Simulation summary

AM05 gives substitutional sulfur on the nitrogen site (site 5 of 6) in BaWN₃ (P1) (sublattice concentration 1/18) a calculated largest eigenvalue gap in the neighborhood of the Fermi level of 0.487 eV and a calculated energy gap between occupied and unoccupied states of 0.000 eV. r2SCAN+SOC gives a neutral hafnium antisite on the titanium site in HfTiInN (P-3m1) (calculated in a cell of 32 atoms) a mean density of states in a window of roughly ±0.4 eV centred on EF of 0.415 states/eV per atom. rVV10 predicts that a neutral S interstitial in Hf3NbS8 (P-3m1) (36-atom cell) has a mean density of states in a window of roughly ±0.4 eV centred on EF of 0.232 states/eV per atom. r2SCAN gives a neutral C-on-N antisite (site 1 of 2) in Hf5ZrC4N2 (P3m1) (48-atom cell) a mean density of states in a window of roughly ±0.4 eV centred on EF of 0.164 states/eV per atom.